1. amorphous Ga2O3, O atom (bonded to 3 Ga; 3.24 Å from the defect) at an O vacancy (charge 0; the missing O was bonded to 3 Ga; nearest metals Ga at 1.6 Å, Ga at 1.6 Å, Ga at 2.7 Å, Ga at 3.1 Å and Ga at 3.6 Å): HSE06 on r²SCAN geometries (remark: such values missed their lab check; a learned potential made the glass) C_Q (e²qQ/h) of ¹⁷O 6.67 MHz
2. amorphous In-Ga-Zn oxide (In:Ga:Zn = 1:3:2), O atom (bonded to 1 Ga and 3 Zn; to 2 Ga and 1 Zn without the defect; 3.41 Å from the defect) at interstitial H (charge +1; as a hydroxyl; nearest metals Ga at 2.3 Å, Zn at 2.4 Å, Zn at 2.4 Å, Ga at 2.7 Å and Zn at 2.7 Å): r²SCAN (remark: such values missed their lab check; a learned potential made the glass; the sign means little, as η is near 1) C_Q (e²qQ/h) of ¹⁷O 2.11 MHz, electric field gradient asymmetry parameter 0.95
3. non-crystalline In–Ga–Zn oxide with [In]:[Ga]:[Zn] = 3:1:1, O atom (bonded to 2 In, 1 Ga and 1 Zn; 2.38 Å from the defect) at an O vacancy with one H 2.8 Å away (charge -1; as H on metal; the missing O was bonded to 3 In; the metals nearest to the vacant site are In at 1.6 Å, In at 1.8 Å, In at 2.3 Å, In at 3.2 Å and Ga at 3.6 Å): HSE06 on r²SCAN geometries (remark: such values missed their lab check; a learned potential made the glass; it may ionize in a larger cell; metals trap two of the electrons, and in HSE06 such forms are almost never as stable as charge +1) C_Q (e²qQ/h) of ¹⁷O -2.72 MHz
4. amorphous ternary oxide containing indium and zinc in a mole ratio of 5 to 1, O atom (bonded to 4 In at 2.13 to 2.30 Å), pristine, quenched model 5: HSE06 on r²SCAN geometries (remark: such values missed their lab check; a learned potential made the glass) C_Q (e²qQ/h) of ¹⁷O -1.55 MHz
5. amorphous ternary oxide containing gallium and zinc in a mole ratio of 1 to 1, O atom (bonded to 2 Ga and 1 Zn; 3.47 Å from the defect) at interstitial H (charge +1; as a hydroxyl; nearest metals Ga at 2.4 Å, Zn at 2.6 Å, Ga at 2.7 Å, Zn at 2.9 Å and Ga at 3.1 Å): r²SCAN (remark: such values missed their lab check; a learned potential made the glass) C_Q (e²qQ/h) of ¹⁷O 4.54 MHz, electric field gradient asymmetry parameter 0.75
6. amorphous In-Zn oxide (In:Zn = 2:1), O atom (of a hydroxyl; neighbours In at 2.18 Å (which has 5 O), In at 2.22 Å (4 O), In at 2.59 Å (6 O); H at 0.991 Å; 0.99 Å from the defect) at an O vacancy holding two H (charge +2; as one H on metal and a hydroxyl; the missing O was bonded to 4 In; nearest metals In at 1.9 Å, In at 2.4 Å, In at 2.5 Å, In at 2.9 Å and Zn at 3.5 Å): r²SCAN (remark: such values missed their lab check; a learned potential made the glass) C_Q (e²qQ/h) of ¹⁷O -4.12 MHz, electric field gradient asymmetry parameter 0.83
7. amorphous ternary oxide containing gallium and zinc in a mole ratio of 2 to 1, O atom (bonded to 2 Ga and 1 Zn at 1.84 to 1.96 Å), pristine, quenched model 7: r²SCAN (remark: such values missed their lab check; a learned potential made the glass; the sign means little, as η is near 1) C_Q (e²qQ/h) of ¹⁷O 3.03 MHz, electric field gradient asymmetry parameter 0.93
8. non-crystalline In–Ga–Zn oxide with [In]:[Ga]:[Zn] = 1:4:1, O atom (bonded to 1 Ga and 3 Zn; 2.13 Å from the defect) at interstitial H (charge +1; as a hydroxyl; nearest metals Zn at 2.4 Å, Ga at 2.5 Å, Ga at 2.5 Å, In at 2.7 Å and In at 2.8 Å): HSE06 on r²SCAN geometries (remark: such values missed their lab check; a learned potential made the glass; the sign means little, as η is near 1) C_Q (e²qQ/h) of ¹⁷O 2.67 MHz